Calculated properties

trigonal Sn₂ZrS₃Te₃ in P3m1 was studied in r2SCAN+rVV10, where its ρ_calc equals 5.416 g/cm³, its average distance from each atom to its closest neighbor equals 2.738 Å, its cell length a equals 3.863 Å, its unit cell dimension c equals 19.15 Å and its ⟨d⟩ from the Sn site to its 6 NNs equals 2.766 Å.

Within r2SCAN, orthorhombic Ti₄Ir₂Si₃Ge in Immm is found to have a ρ_calc of 8.214 g/cm³, an average distance from each atom to its closest neighbor of 2.462 Å, a cell length a of 7.837 Å, a unit-cell parameter b of 8.663 Å and a unit cell dimension c of 8.728 Å.

Within PBEsol, rhombohedral Pr₂CoCrO₆ in R3̄ is found to have a ρ_calc of 7.543 g/cm³, an average distance from each atom to its closest neighbor of 2.002 Å, a cell length a of 5.413 Å, a unit cell dimension c of 12.72 Å and a ⟨d⟩ from the Pr site to its 9 NNs of 2.543 Å.

Within rVV10, Mo2TaSnS8 in Amm2 is found to have a ρ_calc of 5.061 g/cm³, an average distance from each atom to its closest neighbor of 2.476 Å, a cell length a of 12.16 Å, a unit-cell parameter b of 6.904 Å, a unit cell dimension c of 11.69 Å and a ⟨d⟩ from the Ta site to its 6 NNs of 2.509 Å.

Within r2SCAN, cubic GaSe in Fm3̄m is found to have a ρ_calc of 6.032 g/cm³, an average distance from each atom to its closest neighbor of 2.735 Å, a cell length a of 5.471 Å and a minimum distance from Ga to any other atom of 2.735 Å. When GaSe (hexagonal (lamellar)) is measured, the density is 5.01 g/cm³.

tetragonal AgCu₂AlTe₄ in I4̄2m was studied in r2SCAN, where its ρ_calc equals 5.794 g/cm³, its average distance from each atom to its closest neighbor equals 2.590 Å, its cell length a equals 6.094 Å, its unit cell dimension c equals 11.92 Å and its ⟨d⟩ from the Cu site to its 4 NNs equals 2.559 Å.

Within HSE06+D3, tetragonal CSe₂ in P4₂/mnm (optimized under 3 GPa with P41212 as input) is found to have a ρ_calc of 3.741 g/cm³, an average distance from each atom to its closest neighbor of 1.682 Å and a minimum distance from C to any other atom of 1.682 Å.

BaAg2HfTeS2Se in P1 was studied in PBEsol, where its ρ_calc equals 6.213 g/cm³, its average distance from each atom to its closest neighbor equals 2.594 Å, its cell length a equals 6.477 Å, its unit-cell parameter b equals 6.524 Å, its unit cell dimension c equals 6.561 Å and its ⟨d⟩ from the Hf site to its 4 NNs equals 2.518 Å.